Simulation summary

Compound & Space group & Case & Theory & Remark & E$_{f}$ [eV per atom] & measured \\
\hline
hexagonal Y$_{3}$Sc$_{3}$RhPb$_{2}$ & P-62m, hexagonal & - & r²SCAN+rVV10 & doubtful: it includes the strain energy of another functional's geometry & -0.7 & - \\
tetragonal Ta$_{5}$Fe & P4/mmm, tetragonal & - & DFT-HSE06 & doubtful: it includes the strain energy of another functional's geometry & 0.1 & - \\
LaScPt2Zn & I-4m2 & - & MS-B86bl & doubtful: it includes the strain energy of another functional's geometry & -1.0 & - \\
MoNi2Si3 & Pmc21 & - & BLYP & - & -0.3 & - \\
tetragonal CeTiGe & I4/mmm, tetragonal & - & DFT-r2SCAN & doubtful: it includes the strain energy of another functional's geometry & -0.7 & - \\
Ta2Mo4BC3 & Amm2 & - & DFT-PBEsol & - & 0.0 & - \\
monoclinic Ni$_{7}$PdAu$_{6}$Al$_{2}$ & C2, monoclinic & - & DFT-PBEsol & - & -0.2 & - \\
ScInS3 & P21/m & sheet, 1 layer & DFT (LDA) & doubtful: it includes the strain energy of another functional's geometry & -1.3 & - \\
monoclinic Mg$_{2}$Cd$_{3}$ZnTe$_{6}$ & Cm, monoclinic & - & MACE-MPA-0 (machine-learned potential) & - & -0.6 & - \\
monoclinic BaSeAs$_{2}$O$_{8}$ & C2/m, monoclinic & - & SevenNet-0 (machine-learned potential) & - & -1.3 & - \\
orthorhombic Ca$_{2}$CdAsSb & Cmc2$_{1}$, orthorhombic & - & PET-OMAD-S (machine-learned potential) & - & -0.9 & - \\
trigonal Ti$_{2}$TaC$_{2}$N & P-3m1, trigonal & - & DFT-PBEsol & - & -1.2 & - \\
rhombohedral Ru$_{3}$PtGa$_{4}$ & R-3m, rhombohedral & - & DFT-PBEsol & - & -0.4 & - \\
orthorhombic Mo$_{2}$VReTe$_{8}$ & Imm2, orthorhombic & - & r²SCAN+rVV10 & - & -0.3 & - \\
hexagonal CaY$_{3}$ & P6$_{3}$/mmc, hexagonal & - & r²SCAN-L & doubtful: it includes the strain energy of another functional's geometry & 0.1 & - \\
orthorhombic LiSrP & Pnma, orthorhombic & - & DFT-r2SCAN & - & -1.1 & - \\
monoclinic Ba$_{8}$Au$_{2}$P & C2/m, monoclinic & - & MS-PBEl & doubtful: it includes the strain energy of another functional's geometry & -0.5 & - \\
monoclinic Mg$_{2}$Sn$_{2}$GeO$_{8}$ & C2, monoclinic & - & DFT-HSE06 & - & -2.0 & - \\
β-MgMoO$_{4}$ & - & - & BLYP & doubtful: it includes the strain energy of another functional's geometry & -2.5 & formation enthalpy -335.5 kcal/mol, or -2.425 eV/atom (298 K) \\
monoclinic HfScZr$_{6}$Sb$_{4}$P$_{4}$ & Cm, monoclinic & - & DFT-PBEsol & - & -1.2 & - \\
MgSn7O8 & Amm2 & sheet, 1 layer & SevenNet-0+D3(BJ) (machine-learned potential) & - & -1.4 & - \\
trigonal Au$_{3}$In$_{3}$BiSb$_{2}$ & P3m1, trigonal & - & PET-MAD-S 1.6 (machine-learned potential) & - & -0.1 & - \\
MgAgInSe3 & Cm & - & SCAN & doubtful: it includes the strain energy of another functional's geometry & -0.8 & - \\
monoclinic V$_{4}$Rh & C2/m, monoclinic & - & DFT-HSE06 & doubtful: it includes the strain energy of another functional's geometry & -0.3 & - \\
hexagonal Ca$_{6}$AuSb$_{2}$ & P-62m, hexagonal & - & OFR2 & doubtful: it includes the strain energy of another functional's geometry & -0.8 & - \\
rhombohedral WTi$_{2}$VC$_{4}$ & R3m, rhombohedral & - & DFT-HSE06 & doubtful: it includes the strain energy of another functional's geometry & -0.6 & - \\
orthorhombic Sr$_{3}$Cu$_{2}$O$_{5}$ & Immm, orthorhombic & - & GAM & doubtful: it includes the strain energy of another functional's geometry & -1.6 & - \\
orthorhombic Cu$_{2}$CdSiS$_{2}$Se$_{2}$ & Fmm2, orthorhombic & - & MACE-MPA-0 (machine-learned potential) & - & -0.4 & - \\
hexagonal Pt$_{2}$SnBi & P-6m2, hexagonal & - & AM05 & doubtful: it includes the strain energy of another functional's geometry & -0.3 & - \\
GaAlSe3 & Cmc21 & - & rev-vdW-DF2 & - & -0.7 & - \\
cubic KAg$_{3}$ZrSe$_{4}$ & P-43m, cubic & - & r²SCAN+D3(BJ) & - & -0.8 & - \\
monoclinic Bi$_{2}$S$_{3}$O$_{12}$ & C2/c, monoclinic & - & SCAN+rVV10 & doubtful: it includes the strain energy of another functional's geometry & -1.6 & Bi2S3O12 (phase not stated): formation enthalpy -2544.3 kJ/mol, or -1.5512 eV/atom (298 K) \\